## ordered Cd0.5Zn0.5S (space group P3m1), neutral cadmium vacancy (site 3 of 3), 36-atom cell
DFT-HSE06 results
remark: doubtful: the moment doesn't fit the electron count, so bands are partly filled on this k-mesh
calculated widest gap near the Fermi level: 2.021 eV
calculated gap between filled and empty levels: 0.000 eV
net spin moment of the cell: 1 μB
largest spin moment on one atom: 0.374 μB

## Mn2AlGaGe2 (space group Imma)
DFT-r2SCAN results
density: 6.503 g/cm³
mean distance to the nearest neighbour: 2.513 Å
lattice constant a: 5.499 Å
lattice constant b: 5.504 Å
lattice constant c: 11.88 Å
mean distance from Ga to its 9 nearest neighbours: 2.670 Å

## TiMnFeAl (space group F-43m)
MACE-MPA-0 (machine-learned potential) results
volume: 12.7 Å³ per atom

## cubic double perovskite AlNbO6Sr2, molybdenum dopant on an aluminum site, 1 in 4
TM results
remark: doubtful: it includes the strain energy of another functional's geometry
substitution energy: 4.57 eV